First-principles data

r²SCAN run on hexagonal Mo3N2 (10-15) surface in P63/mmc, #194 finished: electron work function = 4.12 eV
r²SCAN run on orthorhombic LuGe2 (111) surface in Cmcm, #63 finished: electron work function = 4.01 eV
r²SCAN run on tetragonal AlRe4Ta3 (100) surface in I4/mmm, #139 finished: electron work function = 4.84 eV
r2SCAN+U+rVV10 run on Cu3O4 in C2/m, (100) surface finished: electron work function = 6.86 eV
r²SCAN run on MgPtGa in F-43m, (110) surface finished: electron work function = 3.96 eV
r²SCAN run on rhombohedral ReW3Zr2 (11-23) surface in R-3m, #166 finished: electron work function = 3.98 eV
GGA-PBEsol run on tetragonal Ni2SrGe2 (102) surface in I4/mmm, #139, no spin finished: electron work function = 3.89 eV
r²SCAN run on Co2GaAl in Fm-3m, (210) surface finished: electron work function = 4.36 eV
r²SCAN run on monoclinic GaIr2 (001) surface in P2/m, #10 finished: electron work function = 5.04 eV
r²SCAN run on monoclinic SnGaY2 (111) surface in P21/m, #11 finished: electron work function = 3.81 eV
r2SCAN+rVV10 run on cubic AlInRh2 (110) surface in Fm-3m, #225 finished: electron work function = 4.84 eV
r2SCAN+rVV10 run on CaSiTe3 in R-3, (10-14) surface finished: electron work function = 4.88 eV
r²SCAN run on tetragonal BeReTi2 (102) surface in P4/mmm, #123 finished: electron work function = 4.53 eV
GGA-PBEsol run on rhombohedral Mo2WC2O2 (11-20) surface in R-3m, #166 finished: electron work function = 4.75 eV
GGA-PBEsol run on NbMoN3 in Cmcm, (102) surface finished: electron work function = 3.93 eV
r²SCAN run on rhombohedral NdLaS2 (10-14) surface in R-3m, #166 finished: electron work function = 2.21 eV